Calculated properties

* the gas-phase dissociative ionization e⁻ + As(OH)(OiPr)2 → As(OiPr)2 + OH⁺ + 2 e⁻: PBE0-D3(BJ)//ωB97X-D3(BJ) (remark: not checked against measurements) thermochemical threshold energy at 0 K 16.72 eV
* Al3Ni2 in P-3m1, carbon interstitial migration, slowest axis ∥ [001]: r²SCAN + harmonic transition-state theory (remark: not checked against measurements) log10 of the diffusion prefactor D0 in m²/s (400 °C) -6.5
* a regular Si-Si bond with added 2 F near the interface of SiO2 on Si0.75Ge0.25(001) strained to Si, 1.6 Å into the Si0.75Ge0.25 from interface 1: r²SCAN (remark: one site in one model; its depth differs with its charge; not checked against measurements) passivation reaction energy (negative if exothermic) exchanging atoms with F2 molecules (Fermi level at mid-gap of Si0.75Ge0.25) -8.03 eV, passivation reaction energy (negative if exothermic) from 2 HF, releasing H2 (Fermi level at mid-gap of Si0.75Ge0.25) -2.39 eV
* Al3Ta in I4/mmm, D0₂₂, uniaxial tension along [111], other stresses relaxed: RPBE (remark: past the first instability in r2SCAN) true tensile stress (at 15% tensile strain) 18.4 GPa, true tensile stress (at 17.5% tensile strain) 18.8 GPa, true tensile stress (at 20% tensile strain) 19.1 GPa, true tensile stress (at 22.5% tensile strain) 19.4 GPa, true tensile stress (at 25% tensile strain) 19.4 GPa, true tensile stress (at 27.5% tensile strain) 19.2 GPa
* gaseous VH(NHMe)3, name: hydridotris(methylamido)vanadium: G0W0@ωB97X-D3(BJ)//ωB97X-D3(BJ) (remark: not checked against measurements) binding energy of occupied level 7 (counted from the highest, with levels of like energy grouped) 9.9 eV, binding energy of occupied level 8 (counted from the highest, with levels of like energy grouped) 11.8 eV, binding energy of occupied level 9 (counted from the highest, with levels of like energy grouped) 12.1 eV, binding energy of occupied level 10 (counted from the highest, with levels of like energy grouped) 14.0 eV, binding energy of occupied level 11 (counted from the highest, with levels of like energy grouped) 14.4 eV, binding energy of occupied level 12 (counted from the highest, with levels of like energy grouped) 14.6 eV
* adsorbate-free Mo(110), band of the C-H stretch of CH3 bonded to Ga and Mo (the lower in wavenumber of 2 such; one mode per cell) at the reacting site after the step GaMe3 → GaMe2* + Me*, simulation cell of 1.1 nm²: rev-vdW-DF2 (remark: not checked against measurements; the product may have lower forms) infrared intensity (per cell, field normal to the surface) 0.5 km/mol
* amorphous 3:2:1 indium-gallium-zinc oxide, In atom (bonded to 5 O; to 6 O without the defect; 2.77 Å from the defect) at an O vacancy holding two H (charge 0; as two H on metals; the missing O was bonded to 2 In, 1 Ga and 1 Zn; nearest metals Zn at 1.7 Å, Ga at 2.0 Å, In at 2.8 Å, In at 2.8 Å and In at 3.2 Å): HSE06 on r²SCAN geometries (remark: such values missed their lab check, which had only other elements; a learned potential made the glass; includes a lasting rearrangement of the glass; the sign means little, as η is near 1) quadrupole coupling C_Q of ¹¹⁵In 212 MHz
* Co2Si in Pnma, atomic site-swapping disorder, degree of long-range order 0.74 on a scale from 0 (random) to 1 (ordered), ferromagnetic initial guess: GGA-PBEsol shortest distance from Si to the nearest Si 2.35 Å, shortest distance from Si to the nearest Co 2.18 Å, shortest distance from Co to the nearest Co 2.25 Å
* gaseous hexafluorobutadiene (C4F6), F atom (bonded to C; F-C 1.31 Å; one of 4 alike), isolated molecular species: all-electron r²SCAN ΔSCF on r²SCAN+rVV10 geometries core-level F 1s binding-energy shift (relative to F bonded to H in gaseous HF) 0.45 eV
* amorphous Ga-Zn oxide (Ga:Zn = 1:1), O atom (bonded to 2 Ga and 1 Zn; 3.44 Å from the defect) at interstitial H (charge +1; as a hydroxyl; nearest metals Zn at 2.4 Å, Zn at 2.4 Å, Zn at 2.4 Å, Zn at 2.7 Å and Ga at 2.7 Å): r²SCAN (remark: not checked against measurements; a learned potential made the glass; without the cell's charged background, about 0.2 eV higher per unit of positive charge; with the core hole its sign may differ) initial-state O 1s binding-energy shift (relative to its element's mean in the defect-free film) 0.14 eV, initial-state O 1s binding-energy shift (relative to the same atom without the defect) 0.02 eV
* monoclinic ZrO2 in P21/c, lanthanum–hafnium complex (La_Zr–Hf_Zr), net charge -1 e: r²SCAN Bader charge of O (one atom 4.1 Å from the defect's centre, the higher in value of 2 sorts there) -1.29 e, Bader charge of O (one atom 4.8 Å from the defect's centre) -1.35 e, Bader charge of Zr (one atom 5.1 Å from the defect's centre) 2.64 e
* corundum (Al2O3), hydrogen–fluorine complex (H_i–F_O), total magnetization (μB): 1 for q = +3, 0 for q = +2, metastable minimum for q = +3: DD-r²SCAN (remark: the pair isn't bound at some charges) transition level above valence band (+3/+2) 1.17 eV, transition level below conduction band (+3/+2) 8.98 eV
* inward migration of S at the NbSi2(10-12) surface with Si termination, 1.0 × 10¹⁴ S atoms/cm², from the preferred adsorption site to the preferred site up to 2.15 Å below the surface: RPBE + harmonic transition-state theory on rescaled rev-vdW-DF2 geometries and vibrations (remark: not checked against measurements; a lower route may have been missed; rough, as the saddle is mainly a motion of other atoms; the saddle leads to a state with a displaced host atom) log10 of the rate constant in s⁻¹ (200 °C) -43.7, log10 of the rate constant in s⁻¹ (300 °C) -33.8, log10 of the rate constant in s⁻¹ (400 °C) -26.9
* clean Cu2O(111) surface, ordered monolayer of the carboxylic acid C8H8O2 (R-COOH → RCOO* + H*, R = benzyl, H* on a surface anion), molecular coverage 4.84 nm⁻², 3 per periodic cell: r²SCAN+rVV10 on rev-vdW-DF2 geometries (remark: not checked against measurements; a non-stoichiometric surface may be more stable; not every molecule is bonded to the surface; protons moved, so the layer isn't quite the equation's product; includes a rearrangement of the surface) reaction energy per molecule (from the uncoated surface and the gas, negative if favourable) -1.82 eV
* GaEt3 adsorbed on bare β-Si3N4(0001), coverage 0.67 per nm², intact: r²SCAN+rVV10 (remark: partly dissociated, with a bond stretched by over 18%; the surface is metastable, as it has a lower form; at best metastable, as a reacted form is lower in r2SCAN+rVV10) deformation energy of the surface 1.04 eV, deformation energy of the adsorbate 4.03 eV, interaction energy of the deformed adsorbate and surface -8.73 eV, nonlocal dispersion term of the adsorption energy -0.67 eV
* bare GaAs(110), surface Ga atom (bonded to 3 As, and to As of the adsorbate; 0.5 Å below the adsorbate-free surface's top heavy atom) beside intact adsorbed AsH3, coverage 0.74 per nm²: r²SCAN on r²SCAN+rVV10 geometries Bader charge of Ga (ground state) 0.68 e, Bader charge of Ga (with the core hole, counting its charge) 0.60 e
* Pbcn-HfO2 containing 3.12 at.% La (cation basis) and 1.56 at.% H (anion basis), zero external stress, random alloy modelled by one Hf31LaO63H SQS: r²SCAN+rVV10 effective coordination number of La 6.2, mean bond length of La 2.346 Å, effective coordination number of Hf 5.8, mean bond length of Hf 2.080 Å, effective coordination number of O 2.9, mean bond length of O 2.083 Å
* reaction Si3H8* + Cl* → SiH3SiH2SiH2* + HCl* on Ni-terminated δ-Ni2Si(100) (axes b < a < c) precovered with 5.7 Cl per nm², A = 1.05 nm²: optB88-vdW//rev-vdW-DF2 (remark: the same calculation in rev-vdW-DF2 missed its lab check on clean surfaces' barriers; the barrier may be too high, as the path starts above the reactants' lowest state; the layer rearranges into a higher form than its reference, and a lower one may exist; close to its periodic image, so may depend on the cell's size; the clean surface's value is doubtful) energy of the transition state less that on the clean surface, both relative to the gas 2.40 eV
* clean ZrN(100) surface after uptake of 19.1 H atoms/nm², cell area 0.84 nm²: r²SCAN+rVV10 (remark: a rebuilt layer, which a real surface needn't reach) number of broken back bonds in the cell 8
* polar orthorhombic Hf0.5Zr0.5O2 (space group Pca2_1) with 3.12% of the cations replaced by Ge and 3.12% by Ce, 0 GPa, one Hf15Zr15GeCeO64 quasirandom supercell, lowest of the unconstrained ferroelectric switching paths found, 32 formula units: r²SCAN+rVV10 (remark: not checked against measurements) switching barrier 29.3 meV per formula unit
* isolated W adatom on strained Au(111) (in-plane ε_xx = ε_yy = −1.5%): GGA-PBEsol (remark: not checked against measurements; the adatom is metastable, as it's lower once it enters or rearranges the surface) hopping diffusion barrier in the easiest direction 0.054 eV, barrier for exchange with a surface atom 0.279 eV
* amorphous 1:1:4 indium-gallium-zinc oxide, Zn atom (neighbours O at 1.93, 1.96 and 2.01 Å; H at 1.75 Å; nearest metal Ga at 2.94 Å; 1.75 Å from the defect) at an O vacancy holding one H (charge 0; as H on metal; the missing O was bonded to 1 Ga and 2 Zn; nearest metals Ga at 1.9 Å, Zn at 2.0 Å, Zn at 2.3 Å, In at 2.8 Å and Zn at 3.5 Å): r²SCAN (remark: a learned potential made the glass; it may ionize in a larger cell; this form is never the stable one in HSE06) net s spin on the atom (in its PAW sphere) 0.002 electrons, net p spin on the atom (in its PAW sphere) 0.002 electrons, net d spin on the atom (in its PAW sphere) 0.003 electrons
* Al2Au in Fm-3m, platinum diffusion by exchange with a vacancy, from substitutional Pt on the Al sublattice plus an Al vacancy, the most stable pair having Pt on an Au site: r²SCAN (remark: not checked against measurements; activation energies built on it missed their lab check) migration barrier (in all three dimensions) 1.54 eV, top of the highest hop in which the guest moves (above the lowest guest-vacancy pair) 1.54 eV
* H/Si0.5Ge0.5(100)-(2×1) at a coverage of one H on each dimer atom, etch step (*Ge)(*Si)(*SiH)GeF + HF(g) + H2O(g) → (*Ge)(*Si)GeF2 + *SiH2 + H2O(g) (HF breaking the Ge-Si dimer bond, with H2O as the proton's relay), initial d(Ge–F) = 1.77 Å, d(Ge–Si) = 2.40 and 2.46 Å, d(Ge–Ge) = 2.44 Å at the reacting Ge, cleaved bond 2.46 Å, cell area 1.22 nm²: r²SCAN+rVV10 (remark: this method missed its lab check on barriers; one random arrangement of the alloy) activation barrier (from the adsorbed state) 1.46 eV, transition-state energy (relative to the separated reactants) 0.44 eV, reverse barrier (from the adsorbed products) 1.55 eV